First-principles data

Q: What does DFT-r2SCAN give for Zn2OS in I-42d?
A: The harmonic mean of the directional hole effective masses is 0.551 m_0 and the maximum phonon frequency at Γ (simulation cell) is 475.6 cm^-1.

Task: estimate the SOGGA result for Rb2K2AuICl2 in P2/m (remark: doubtful).
Answer: harmonic mean of the directional hole effective masses 1.629 m_0

Task: estimate the DFT-PBEsol result for RbKZn2P2 in P-3m1.
Answer: harmonic mean of the directional hole effective masses 0.184 m_0, GH 28.29 GPa, VRH Young's modulus 68.76 GPa, stiffness matrix element C11 117.6 GPa and stiffness matrix element C12 32.93 GPa

Task: estimate the DFT-r2SCAN result for AsBe2Li2P in P-6m2, hexagonal.
Answer: harmonic mean of the directional hole effective masses 0.373 m_0

Q: What does DFT-PBEsol give for Ag3FrP2Rb2 in R-3m, rhombohedral (remark: doubtful)?
A: The harmonic mean of the directional hole effective masses is 0.566 m_0.

Q: What does DFT (LDA) give for STeTlY in R3m, rhombohedral?
A: The harmonic mean of the directional hole effective masses is 0.254 m_0, the GH is 20.00 GPa, the VRH Young's modulus is 51.87 GPa, the stiffness matrix element C11 is 73.66 GPa and the stiffness matrix element C12 is 28.41 GPa.

Task: estimate the TASK result for CaGaH5 in F-43m, cubic (remark: doubtful).
Answer: harmonic mean of the directional hole effective masses 0.563 m_0

Q: What does BEEF-vdW give for GeLiP in R3m, rhombohedral (remark: doubtful)?
A: The harmonic mean of the directional hole effective masses is 0.289 m_0.

Q: What does PBEsol+D3 give for In2Mg3O6 in R3m, rhombohedral (remark: doubtful)?
A: The harmonic mean of the directional hole effective masses is 2.529 m_0.

Q: What does DFT (LDA) give for AlLaSe2 in P2_1/m, monoclinic?
A: The harmonic mean of the directional hole effective masses is 0.332 m_0.

Task: estimate the DFT-PBEsol result for Cd3ZnSe3Te in Pm.
Answer: harmonic mean of the directional hole effective masses 0.177 m_0, GH 16.79 GPa, VRH Young's modulus 45.43 GPa, Hill-averaged Poisson ratio 0.353 and polycrystalline P-wave velocity 3.604 km s⁻¹

Q: What does DFT-PBEsol give for AsBa2I in R3m, rhombohedral?
A: The harmonic mean of the directional hole effective masses is 1.570 m_0.

Task: estimate the DFT-PBEsol result for Al2AsSb in Pmn2_1, orthorhombic.
Answer: harmonic mean of the directional hole effective masses 0.225 m_0, GH 31.93 GPa, VRH Young's modulus 81.61 GPa, Hill-averaged Poisson ratio 0.278 and hardness (Vickers, empirical estimate) 4.821 GPa

Task: estimate the DFT-PBEsol result for Br2CaCd in R-3m, rhombohedral.
Answer: harmonic mean of the directional hole effective masses 0.699 m_0, stiffness matrix element C11 20.33 GPa, stiffness matrix element C12 4.42 GPa, stiffness matrix element C13 0.77 GPa and stiffness matrix element C33 7.76 GPa

Task: estimate the AM05 result for CdO4Zn3 in Amm2, orthorhombic.
Answer: harmonic mean of the directional hole effective masses 0.259 m_0

Q: What does GLLB-SC give for MgO2Zn in R3m, rhombohedral (ε_biax = +2% in the (0001) plane, all other strains zero) (remark: doubtful)?
A: The harmonic mean of the directional hole effective masses is 0.898 m_0.

Task: estimate the DFT-PBEsol result for LaZrTaO6 in P-31c (remark: doubtful).
Answer: harmonic mean of the directional hole effective masses 1.886 m_0

Q: What does DFT-HSE06 give for Na2S3SeSnZr in Pm, monoclinic?
A: The harmonic mean of the directional hole effective masses is 0.323 m_0 and the energy relative to the composition-weighted average of Na2SnZrSe4 and Na2SnZrS4 in their P2/m forms is 4.965 meV atom⁻¹.

Task: estimate the r2SCAN+rVV10 result for TaRuP in F-43m.
Answer: harmonic mean of the directional hole effective masses 0.615 m_0

Q: What does rev-vdW-DF2 give for Br2Cd2Cl4CsK in I4/mmm, tetragonal?
A: The harmonic mean of the directional hole effective masses is 0.533 m_0, the GH is 14.79 GPa, the VRH Young's modulus is 38.44 GPa, the maximum phonon frequency at Γ (simulation cell) is 260.4 cm^-1, the Hill-averaged Poisson ratio is 0.300 and the polycrystalline P-wave velocity is 3.688 km s⁻¹.

Task: estimate the DFT-PBEsol result for Li2NO4Tl in I-42m, tetragonal (remark: doubtful).
Answer: harmonic mean of the directional hole effective masses 0.665 m_0

Q: What does DFT-PBEsol give for AuCsPRb in P2_1/m, monoclinic?
A: The harmonic mean of the directional hole effective masses is 0.939 m_0, the GH is 7.80 GPa, the VRH Young's modulus is 20.74 GPa, the Hill-averaged Poisson ratio is 0.330, the polycrystalline P-wave velocity is 2.296 km s⁻¹ and the transverse wave speed cT in a polycrystalline solid is 1.157 km s⁻¹.

Task: estimate the DFT-PBEsol result for BaCuP3Si2 in P2_1/m, monoclinic (remark: doubtful: the gap is so narrow that the bands may be inverted).
Answer: harmonic mean of the directional hole effective masses 0.592 m_0

Q: What does r2SCAN+D3(BJ) give for Br6GaIn in C2, monoclinic?
A: The harmonic mean of the directional hole effective masses is 1.534 m_0.